Computed values

| compound | symmetry | theory | result |
|---|---|---|---|
| Cr2PO4Br | P21/c | r2SCAN+U shifted to the HSE06 gap | n(589 nm) at 5° from the a axis 1.80; refractive index approximately perpendicular to (001) at a wavelength of 589 nm 1.86; refractive index along the b axis at 589 nm 1.88 |
| ZnSrPBr | R-3m | r2SCAN+rVV10 shifted to the HSE06 gap | long-wavelength limit of the optical refractive index n_∞ 2.44; high-frequency dielectric constant 5.95; n at 589 nm 2.66; zero-frequency electronic birefringence Δn(0) 0.122; optical birefringence at 589 nm 0.222; photon energy hν at the 1 per micron onset of direct absorption 2.62 eV |
| MoTaC | C2/m | r²SCAN | formation energy -0.41 eV per atom |
| Ta3GdO9 | P-1 | r²SCAN | energy above the hull (EAH) 25 meV per atom; cohesive energy 7.38 eV per atom; mass per unit volume 8.03 g cm⁻³; formation enthalpy with spin-orbit coupling -3.265 eV per atom |
| Mn2Zr | R-3m | r²SCAN | magnetic moment 0.72 μB/atom |
| C6H10FNO4 | P-1 | r2SCAN+rVV10 shifted to the HSE06 gap | long-wavelength limit of the optical refractive index n_∞ 1.57; high-frequency dielectric constant 2.47; n at 589 nm 1.59; zero-frequency electronic birefringence Δn(0) 0.133; optical birefringence at 589 nm 0.143; V_d 56 |
| C18H14BrN | P1 | r2SCAN+rVV10 | mean C Bader volume 10.9 Å^3; mean H Bader volume 6.4 Å^3; mean N Bader volume 23.3 Å^3; mean Br Bader volume 38.3 Å^3 |
| ZrTl2Se3 | P21/m | r2SCAN+rVV10 | number of electrons in occupied 6s states per Tl atom 1.9; occupied Tl 6s band centre relative to the VBM -5.03 eV; number of electrons in occupied 6p states per Tl atom 1.0; number of electrons in occupied 4d states per Zr atom 2.6; number of electrons in occupied 4p states per Se atom 4.6; occupied Se 4p band centre relative to the VBM -2.84 eV |
| Y3Se4O12F | P63 | r²SCAN | d_NN(Se–O) 1.67 angstrom; d_NN(Y–O) 2.23 angstrom; d_NN(Y–F) 2.30 angstrom |
| strontium lutetium oxide | Pnma | r2SCAN+SOC | SOC-induced valence-band spin splitting 0.00 meV; valence-band spin-splitting coefficient α 0.00 eV Å; conduction-electron spin splitting 0.00 meV; spin-splitting parameter α of the conduction band 0.00 eV Å |
| La8Ge3Te4S | R-3m | r2SCAN+rVV10 | number of electrons in occupied 4p states per Ge atom 3.0; barycentre of the filled part of the Ge 4p band referenced to the Fermi energy -1.36 eV; number of electrons in occupied 5s states per Te atom 1.6; barycentre of the filled part of the Te 5s band referenced to the Fermi energy -11.77 eV; number of electrons in occupied 5p states per Te atom 4.4; barycentre of the filled part of the Te 5p band referenced to the Fermi energy -3.49 eV |
| Ti4GaPN2 | P-6m2 | r²SCAN | formation energy -1.44 eV per atom |
| Al6Ga5 | C2/m | r²SCAN | R(450 nm) 91 %; R(550 nm) 91 %; R(633 nm) 90 %; R(650 nm) 90 % |
| YNiRhSi2 | I-4m2 | r²SCAN | number of electrons in occupied 3p states per Si atom 2.9; barycentre of the filled part of the Si 3p band referenced to the Fermi energy -3.90 eV |
| AlIn4Mg2Ba | R-3m | r²SCAN | average net Bader charge per Ba atom 1.21 e; average net Bader charge per Mg atom 1.33 e; average net Bader charge per In atom -1.01 e; average net Bader charge per Al atom 0.16 e |
| calcium chromite | Cmcm | r2SCAN+U | average electron effective mass 4.00 m₀ |